Task: estimate the transition-state theory on optB88-vdW//r2SCAN+rVV10 (no better than guessing on published processes) result for the initial uptake of MoCl5 after the inhibitor (dimethylamino)trimethylsilane (100 Pa; a layer with a one-molecule gap in each cell wherever it stays) on bare Mo(110) versus α-cristobalite SiO2(101) with 4.9 NH2 per nm² (precursor at 10 Pa) (remark: r2SCAN+rVV10 missed its lab check on sticking probabilities; first steps on ideal surfaces, not a film's selectivity; the slab has a lower form; this approach missed its lab check on selectivity; uptake on Mo(110) may be too high).
Answer: log10 of the uptake rate on Mo(110) over that on aminated cristobalite (250 °C) 0.0, log10 of the uptake rate on Mo(110) over that on aminated cristobalite (400 °C) 0.0 and log10 of the uptake rate on Mo(110) over that on aminated cristobalite (550 °C) 0.1